Within DFT (r2SCAN), Ga2VTa in Amm2 (-0.8% biaxial strain in the (001) plane) is found to have a density of states within about 0.2 eV of the Fermi energy of 0.308 states/eV per atom and a ⟨vF⟩ of 3.772 10⁵ m/s. Zn2SeCl2 in P-3m1 was studied in PBEsol+D3, where its electron band mass equals 0.26 mₑ.